InGaZnO4 (space group P2/m), W on In's site next to interstitial O, Ga and Zn ordered in rows, charge +1, on the In site with 6 O at 2.17 to 2.23 Å by DFT (r2SCAN) (remark: such values missed their lab check) -> O 1s BE(defective) − BE(pristine), initial state only, single atom, 2nd highest value of 3 kinds of site at 3.6 Å from the defect centre 0.45 eV, initial-state O 1s core-level binding-energy shift relative to the perfect crystal (single atom 3.6 Å from the defect center, highest value among 3 inequivalent sites at that distance) 0.51 eV, O 1s XPS binding energy shift from the pristine host (initial-state approximation, one atom 5.4 Å away from the defect center) 0.47 eV
bare (110) face of molybdenum, MoO2Br2 adsorbed on a full inhibitor layer of bis(dimethylamino)dimethylsilane (bound by SiMe2(NMe2)2 → SiC6H17N2* + ½ H2; 2.0 per nm²), 1.54 nm² periodic slab model by transition-state theory on optB88-vdW//r2SCAN+rVV10 (remark: not checked against measurements; it binds more strongly between the inhibitors; the adsorbed precursor is ionized, so this holds only at about one per cell; with estimated vibrations) -> Arrhenius E$_a$ for molecular desorption at 400 °C 1.34 eV, 250 °C rate constant for desorption as the intact molecule, as log10(k/s⁻¹) 4.1, 400 °C rate constant for desorption as the intact molecule, as log10(k/s⁻¹) 7.0, 550 °C rate constant for desorption as the intact molecule, as log10(k/s⁻¹) 8.8
gaseous Pd(hfac)2, hfac: hexafluoroacetylacetonato by PBE0-D3(BJ) -> μ 0.00 D, HOMO level -7.88 eV, calculated ε$_{LUMO}$ − ε$_{HOMO}$ 4.67 eV, ZPE correction to the electronic energy 358.6 kJ mol⁻¹, S°_298 698 J/(mol K), harmonic wavenumber of the strongest infrared band 1242 1/cm
sinoite (disilicon dinitride oxide), Cd$_{Si}$ by hybrid DFT (HSE06) (remark: this charge state isn't settled) -> shortest Cd–O separation, defect charge +4 2.22 angstrom, off-centre displacement of the Cd atom at charge +4 2.92 angstrom, shortest Cd–O separation, defect charge +2 2.08 angstrom, off-centre displacement of the Cd atom at charge +2 2.12 angstrom, shortest Cd–O separation, defect charge 0 1.98 angstrom, off-centre displacement of the Cd atom at charge 0 0.49 angstrom